Calculated properties

Task: estimate the PBEsol result for CGe₃Si₃Sn (space group Pm) (+1% biaxial strain in the (001) plane).
Answer: DOS near E_F (about ±0.2 eV) 0.161 states/eV per atom, total energy per atom referenced to zero strain 1.746 meV atom⁻¹ and avg. in-plane stress (+ = tension) 1.497 GPa

Q: What does PBE give for tungsten diarsenide (WAs₂) (space group C2/m) (+3% uniaxial strain along [100])?
A: The DOS near E_F (about ±0.2 eV) is 0.459 states/eV per atom, the total energy per atom referenced to zero strain is 11.25 meV atom⁻¹ and the uniaxial stress (+ tensile, − compressive) is 6.453 GPa.

Task: estimate the LDA result for BrMn₂P (space group R3m) (at 6 GPa).
Answer: DOS near E_F (about ±0.2 eV) 0.695 states/eV per atom, mean carrier speed at the Fermi energy 1.897 10⁵ m/s, near-E_F spin polarization 0.15 % and max. atomic spin moment m_s 3.015 μ_B

Task: estimate the PBEsol result for HgMgNdRb (space group F4̄3m) (remark: not the ground state; doubtful: the cells may be in different spin or electronic states, so their differences needn't come from the stated change).
Answer: DOS near E_F (about ±0.2 eV) 5.101 states/eV per atom, mean carrier speed at the Fermi energy 0.678 10⁵ m/s, near-E_F spin polarization 80.40 % and max. atomic spin moment m_s 3.360 μ_B